First-principles data

formula & symmetry & system & theory & result \\
\hline
SrPdIrO6 & P-31c & at 600 K & DFT-r2SCAN & median phonon group velocity (heat-carrying modes, κ_max direction) 1.9 km/s; median relaxation time τ of the heat carriers in the direction of maximum thermal conductivity 4.9 ps \\
normal spinel dimagnesium titanate & - & holes in the valence band & HSE06+SOC & thermoelectric power (TEP) at 600 K with doping of 1e+18 per cubic centimetre 884 μV/K; thermoelectric power (TEP) at 600 K with doping of 1e+19 per cubic centimetre 685 μV/K; thermoelectric power (TEP) at 600 K with doping of 1e+20 per cubic centimetre 487 μV/K; thermoelectric power (TEP) at 600 K with doping of 1e+21 per cubic centimetre 290 μV/K \\
BaAgAuSiTe4 & C2 & electrons & HSE06+SOC & thermoelectric power (TEP) at 600 K with doping of 1e+18 per cubic centimetre -348 μV/K; thermoelectric power (TEP) at 600 K with doping of 1e+19 per cubic centimetre -306 μV/K; thermoelectric power (TEP) at 600 K with doping of 1e+20 per cubic centimetre -120 μV/K \\
diholmium trisulfide & Pnma & at 600 K & DFT-r2SCAN & frequency ω at which the normalized cumulative κL of 100 nm grains reaches 50% 62 cm-1; frequency ω at which the normalized cumulative κL of 100 nm grains reaches 90% 129 cm-1 \\
Nd2O2Te & I4/mmm & - & r²SCAN+SOC & undoped thermopower at 900 K with ∇T along a 722 μV/K; thermoelectric power of the undoped crystal parallel to the c axis at 900 K 749 μV/K \\
lead(II) zirconate & Cm & holes in the valence band & r²SCAN+SOC & thermoelectric power (TEP) at 900 K with doping of 1e+18 per cubic centimetre 718 μV/K; thermoelectric power (TEP) at 900 K with doping of 1e+19 per cubic centimetre 520 μV/K; thermoelectric power (TEP) at 900 K with doping of 1e+20 per cubic centimetre 327 μV/K; thermoelectric power (TEP) at 900 K with doping of 1e+21 per cubic centimetre 157 μV/K \\
BaTb2O4 & Pnma & at 600 K & DFT-r2SCAN & phonon thermal conductivity 2.8 W/(m K); kL (no isotope scattering) 2.8 W/(m K); κL at 100 nm grain size 2.3 W/(m K); lattice thermal diffusivity 1.1 mm²/s; CV per unit volume 2.52 MJ/(m³ K); anharmonic linewidth/frequency (heat-capacity-weighted, %) 5.5 \\
MnSn(PO4)2 & P21/m & at 600 K & r²SCAN+U & phonon thermal conductivity 2.6 W/(m K); kL (no isotope scattering) 2.6 W/(m K); κL at 100 nm grain size 2.1 W/(m K); lattice thermal diffusivity 0.91 mm²/s; CV per unit volume 2.91 MJ/(m³ K); anharmonic linewidth/frequency (heat-capacity-weighted, %) 3.8 \\
BaZn2Si2 & I4/mmm & - & DFT-r2SCAN & unscreened plasma energy ħω_pl 3.9 eV; square root of the mean-square Fermi velocity 0.86 ×10⁶ m/s; electronic density of states N(EF) for both spin directions 0.16 per eV per atom; λep 0.31; transport electron-phonon coupling constant 0.33; phonon energy ħω where cumulative λtr(ω) reaches λtr/2 16 meV \\
KNO3 & R3m & holes & r²SCAN+SOC & thermoelectric power (TEP) at 300 K with doping of 1e+18 per cubic centimetre 691 μV/K; thermoelectric power (TEP) at 300 K with doping of 1e+19 per cubic centimetre 492 μV/K; thermoelectric power (TEP) at 300 K with doping of 1e+20 per cubic centimetre 297 μV/K; thermoelectric power (TEP) at 300 K with doping of 1e+21 per cubic centimetre 127 μV/K \\
Mg30NiVO32 & P4/mmm & - & r²SCAN+U & avg. on-site spring constant k of Mg 192 N/m; avg. on-site spring constant k of Ni 206 N/m; avg. on-site spring constant k of V 292 N/m; avg. on-site spring constant k of O 201 N/m \\
Ba(AsF6)F & P-1 & - & DFT-r2SCAN & NN As–F separation 1.73 Å; NN Ba–F separation 2.54 Å \\
β-bismuth sesquioxide & - & - & DFT-r2SCAN & frequency of the strongest Raman-active phonon 316 cm-1; integrated intensity of the strongest Raman line as a percentage of the total 25; Raman scattering efficiency S of the strongest mode 980 ×10⁻⁹ per cm per sr; sum of the scattering efficiencies of all Raman lines 3800 ×10⁻⁹ per cm per sr; Tr(ε∞)/3 5.71 \\
Cu3Mg2SbO6 & R-3c & - & DFT-r2SCAN & one-dimensional rms displacement of Cu atoms at 298 K 0.106 Å; one-dimensional rms displacement of Mg atoms at 298 K 0.076 Å; one-dimensional rms displacement of Sb atoms at 298 K 0.058 Å; one-dimensional rms displacement of O atoms at 298 K 0.074 Å \\
BiGaTeO6 & P312 & holes in the valence band & HSE06+SOC & thermoelectric power (TEP) at 300 K with doping of 1e+18 per cubic centimetre 478 μV/K; thermoelectric power (TEP) at 300 K with doping of 1e+19 per cubic centimetre 284 μV/K; thermoelectric power (TEP) at 300 K with doping of 1e+20 per cubic centimetre 118 μV/K; thermoelectric power (TEP) at 300 K with doping of 1e+21 per cubic centimetre 40 μV/K \\
La3O4Br & Cmcm & - & DFT-r2SCAN & avg. on-site spring constant k of La 206 N/m; avg. on-site spring constant k of O 125 N/m; avg. on-site spring constant k of Br 34 N/m \\